compound	case	method	remark	transition level below conduction band (+2/0) [eV]	transition level above valence band (+2/0) [eV]
self-trapped holes (a peroxide at charge +2) in amorphous Ga-Zn oxide (Ga:Zn = 1:1)	on atoms within a few Å of an O site at the top of the valence band, originally bonded to Ga at 1.85 Å, Zn at 1.92 Å, Zn at 2.04 Å	HISS	a learned potential made the glass; not checked against measurements, and a related check on crystals missed; one site in one model	2.48	1.58